DFT results

Q: What does r2SCAN meta-GGA give for monoclinic Ba-Sr-Hg-Ga compound Ba₂Sr₂Hg₃Ga (space group #6) (2/2 superlattice)?
A: The Sr–neighbour distance averaged over the 7 closest atoms is 3.370 Å and the Ba–neighbour distance averaged over the 7 closest atoms is 3.575 Å.